Calculated properties

PBEsol predicts that Si: the Si(001) surface with 3 N and 2 O added, structure 87f17d has an energy from the start of -3.97 eV. DFT (r2SCAN) predicts that Al2O3: α-Al2O3 with 1 O and 1 H added, in charge state −1, structure 527bf9 has an energy from the start of -0.15 eV. DFT (r2SCAN) gives ZrO2: monoclinic ZrO2 with 1 C added and 3 O removed, in charge state −1, structure 763fc7 an energy from the start of -0.97 eV. DFT (r2SCAN) predicts that Ru: the Ru(0001) surface with 1 C and 1 O added, structure 9d2678 has an energy from the start of -1.48 eV. PBEsol gives SiC: 4H-SiC with 2 C and 1 O added, and 1 Si removed, in charge state −1, structure aaeb2e an energy from the start of 1.36 eV. PBEsol gives TiN: the TiN(001) surface with 1 O, 1 Si, 2 Ti and 2 H added, and 1 N removed, structure 05f081 an energy from the start of 0.05 eV. PBEsol predicts that GaN: GaN with 1 F, 1 O and 2 H added, and 1 Ga and 1 N removed, in charge state −1, structure fc21cd has an energy from the start of -5.88 eV. DFT (r2SCAN) predicts that WS2: monolayer WS2 with 3 S removed, structure b2903f has an energy from the start of -0.34 eV. DFT (r2SCAN) gives HfO2: polar orthorhombic HfO2 with 1 C and 1 La added, and 1 Hf and 2 O removed, in charge state +1, structure 6b44ff an energy from the start of -0.87 eV. PBEsol predicts that SiO2: α-quartz with 2 C, 1 N and 1 H added, and 2 Si removed, structure f66bf9 has an energy from the start of -0.19 eV. PBEsol gives MgO: MgO with 1 B, 1 O and 2 H added, and 2 Mg removed, in charge state −1, structure 49fc36 an energy from the start of 0.68 eV. PBEsol predicts that WSe2: monolayer WSe2 with 2 O added and 1 Se removed, structure 582aaa has an energy from the start of 0.08 eV. PBEsol gives BN: monolayer hexagonal BN with 1 B, 1 F and 1 O added, and 2 N removed, structure c453f4 an energy from the start of 0.17 eV. DFT (r2SCAN) predicts that InP: InP with 2 N added, and 2 In and 1 P removed, structure d153d9 has an energy from the start of -0.16 eV. PBEsol gives InAs: the InAs(110) surface with 1 O and 2 S added, structure 7373be an energy from the start of -2.00 eV. DFT (r2SCAN) predicts that Cu: the Cu(111) surface with 2 Cu and 1 Si added, structure da077e has an energy from the start of -0.01 eV.